- low-density amorphous InGaZnO<sub>4</sub> (5.24 g/cm³), O atom (bonded to 1 In, 1 Ga and 1 Zn; 2.96 Å from the defect) at interstitial H (charge -1; as H on metal; nearest metals Zn at 1.6 Å, Zn at 1.7 Å, In at 3.3 Å, Zn at 3.4 Å and Zn at 3.4 Å): DFT-r2SCAN (remark: such values missed their lab check; a learned potential made the glass; usually not the lowest form at this charge) NQCC C_Q for ¹⁷O 4.67 MHz, η (EFG) 0.81
- In-Ga-Zn oxide (amorphous, 4:1:1 metal atomic ratio), O atom (bonded to 3 In and 1 Ga; to 2 In and 1 Ga without the defect; 3.09 Å from the defect) at interstitial H (charge +1; as a hydroxyl; nearest metals Zn at 2.3 Å, In at 2.6 Å, Ga at 2.7 Å, In at 2.7 Å and In at 2.9 Å): LAK on r²SCAN geometries (remark: such values missed their lab check; a learned potential made the glass; includes a lasting rearrangement of the glass) NQCC C_Q for ¹⁷O 3.06 MHz
- amorphous In-Ga-Zn oxide (In:Ga:Zn = 1:3:2), O atom (bonded to 1 In, 2 Ga and 1 Zn; 3.05 Å from the defect) at an O vacancy holding one H (charge -1; as H on metal; the missing O was bonded to 1 In and 2 Ga; nearest metals Ga at 1.5 Å, Ga at 1.7 Å, In at 2.7 Å, Zn at 3.1 Å and In at 3.5 Å): HSE06 on r²SCAN geometries (remark: such values missed their lab check; a learned potential made the glass; metals trap two of the electrons, and in HSE06 such forms are almost never as stable as charge +1; the sign means little, as η is near 1) NQCC C_Q for ¹⁷O 3.15 MHz
- In-Ga-Zn oxide (amorphous, 1:1:2 metal atomic ratio), O atom (bonded to 2 In and 2 Zn; 3.74 Å from the defect) at an O vacancy holding two H (charge 0; as two H on metals; the missing O was bonded to 3 In and 1 Zn; nearest metals In at 2.1 Å, Zn at 2.3 Å, In at 2.5 Å, In at 2.6 Å and Zn at 3.4 Å): DFT-r2SCAN (remark: such values missed their lab check; a learned potential made the glass; includes a lasting rearrangement of the glass) NQCC C_Q for ¹⁷O -1.74 MHz, η (EFG) 0.73
- In-Ga-Zn oxide (amorphous, 1:2:1 metal atomic ratio), O atom (bonded to 1 In, 1 Ga and 1 Zn at 1.79 to 2.15 Å), undefected host, quenched structure no. 2: r²SCAN with semicore states (remark: such values missed their lab check; a learned potential made the glass) NQCC C_Q for ¹⁷O 5.60 MHz
- In-Ga-Zn oxide (amorphous, 1:3:6 metal atomic ratio), O atom (bonded to 1 In, 1 Ga and 1 Zn at 1.86 to 2.15 Å), undefected host, quenched structure no. 1: HSE06 on r²SCAN geometries (remark: such values missed their lab check; a learned potential made the glass) NQCC C_Q for ¹⁷O 4.27 MHz
- In-Ga-Zn oxide (amorphous, 3:1:1 metal atomic ratio), O atom (bonded to 3 In and 1 Zn; 3.25 Å from the defect) at an O vacancy holding one H (charge -1; as H on metal; the missing O was bonded to 2 In and 1 Zn; nearest metals Ga at 1.1 Å, Zn at 1.8 Å, Zn at 2.0 Å, In at 3.3 Å and Zn at 3.4 Å): HSE06 on r²SCAN geometries (remark: such values missed their lab check; a learned potential made the glass; it may ionize in a larger cell; metals trap two of the electrons, and in HSE06 such forms are almost never as stable as charge +1; the sign means little, as η is near 1) NQCC C_Q for ¹⁷O 1.23 MHz
- amorphous In-Ga-Zn oxide (In:Ga:Zn = 2:1:3), O atom (bonded to 1 Ga and 3 Zn at 1.84 to 2.11 Å), defect-free, quenched sample 2: LAK on r²SCAN geometries (remark: such values missed their lab check; a learned potential made the glass) NQCC C_Q for ¹⁷O -2.53 MHz
- In-Ga-Zn oxide (amorphous, 2:2:1 metal atomic ratio), O atom (bonded to 1 In, 1 Ga and 1 Zn; 2.76 Å from the defect) at interstitial H (charge +1; as a hydroxyl; nearest metals Zn at 2.4 Å, Zn at 2.4 Å, In at 2.7 Å, In at 3.4 Å and Ga at 3.5 Å): DFT-r2SCAN (remark: such values missed their lab check; a learned potential made the glass) NQCC C_Q for ¹⁷O 4.88 MHz, η (EFG) 0.12
- In-Ga-Zn oxide (amorphous, 10:1:1 metal atomic ratio), O atom (bonded to 3 In; 3.22 Å from the defect) at an O vacancy holding one H (charge -1; as H on metal; the missing O was bonded to 2 In and 1 Ga; nearest metals Ga at 2.0 Å, In at 2.7 Å, In at 3.0 Å, In at 3.1 Å and In at 3.4 Å): HSE06 on r²SCAN geometries (remark: such values missed their lab check; a learned potential made the glass; it may ionize in a larger cell; metals trap two of the electrons, and in HSE06 such forms are almost never as stable as charge +1; includes a lasting rearrangement of the glass) NQCC C_Q for ¹⁷O 4.17 MHz
- amorphous In-Ga-Zn oxide (In:Ga:Zn = 3:1:2), O atom (bonded to 2 In and 2 Zn; 3.90 Å from the defect) at an O vacancy (charge +2; the missing O was bonded to 1 In and 3 Zn; nearest metals Zn at 2.2 Å, In at 2.3 Å, Zn at 2.5 Å, Zn at 2.5 Å and Zn at 3.4 Å): DFT-r2SCAN (remark: such values missed their lab check; a learned potential made the glass) NQCC C_Q for ¹⁷O 2.94 MHz, η (EFG) 0.86
- amorphous In-Zn oxide (In:Zn = 1:1), O atom (bonded to 4 In; 3.10 Å from the defect) at an O vacancy (charge +2; the missing O was bonded to 2 In and 1 Zn; nearest metals In at 2.0 Å, In at 2.1 Å, Zn at 2.8 Å, Zn at 3.3 Å and Zn at 3.5 Å): DFT-r2SCAN (remark: such values missed their lab check; a learned potential made the glass) NQCC C_Q for ¹⁷O -0.92 MHz, η (EFG) 0.07
- amorphous In2O3, O atom (bonded to 4 In at 2.11 to 2.37 Å), defect-free, quenched sample 2: r²SCAN with semicore states (remark: such values missed their lab check; a learned potential made the glass) NQCC C_Q for ¹⁷O 1.81 MHz
- In-Ga-Zn oxide (amorphous, 1:1:4 metal atomic ratio), O atom (bonded to 2 In and 2 Zn; 3.92 Å from the defect) at an O vacancy holding one H (charge -1; as H on metal; the missing O was bonded to 1 In, 1 Ga and 2 Zn; nearest metals Zn at 1.6 Å, In at 1.6 Å, Zn at 2.1 Å, Zn at 2.4 Å and Ga at 2.9 Å): LAK on r²SCAN geometries (remark: such values missed their lab check; a learned potential made the glass; it may ionize in a larger cell; metals trap two of the electrons, and in HSE06 such forms are almost never as stable as charge +1) NQCC C_Q for ¹⁷O -3.95 MHz
- In-Ga-Zn oxide (amorphous, 5:1:6 metal atomic ratio), O atom (bonded to 3 In and 1 Zn; 2.18 Å from the defect) at interstitial H (charge +1; as a hydroxyl; nearest metals Zn at 2.2 Å, Zn at 2.5 Å, In at 2.6 Å, In at 2.7 Å and Ga at 2.9 Å): LAK on r²SCAN geometries (remark: such values missed their lab check; a learned potential made the glass) NQCC C_Q for ¹⁷O 3.61 MHz
- amorphous In-Ga-O with In:Ga = 1:1, O atom (neighbours Ga at 1.81 Å (which has 5 O), In at 2.06 Å (5 O), In at 2.10 Å (5 O); 2.47 Å from the defect) at interstitial H (charge -1; as H on metal; nearest metals Ga at 1.7 Å, In at 2.0 Å, Ga at 3.3 Å, In at 3.3 Å and In at 3.4 Å): LAK on r²SCAN geometries (remark: such values missed their lab check; a learned potential made the glass; usually not the lowest form at this charge; the sign means little, as η is near 1) NQCC C_Q for ¹⁷O -4.59 MHz, η (EFG) 0.94
- amorphous In-Ga oxide (In:Ga = 3:1), O atom (of a hydroxyl; neighbours In at 2.22 Å (which has 6 O), In at 2.26 Å (6 O), In at 2.60 Å (7 O); H at 0.975 Å; 0.97 Å from the defect) at interstitial H (charge +1; as a hydroxyl; nearest metals In at 2.6 Å, In at 2.7 Å, In at 2.8 Å, Ga at 2.9 Å and In at 3.5 Å): DFT-r2SCAN (remark: such values missed their lab check; a learned potential made the glass) NQCC C_Q for ¹⁷O -5.65 MHz, η (EFG) 0.04
- In-Ga-Zn oxide (amorphous, 4:2:3 metal atomic ratio), O atom (bonded to 4 In; 2.54 Å from the defect) at interstitial H (charge -1; as H on metal; nearest metals Zn at 1.7 Å, In at 2.0 Å, Ga at 2.5 Å, Zn at 3.0 Å and In at 3.1 Å): LAK on r²SCAN geometries (remark: such values missed their lab check; a learned potential made the glass; usually not the lowest form at this charge; includes a lasting rearrangement of the glass) NQCC C_Q for ¹⁷O 2.00 MHz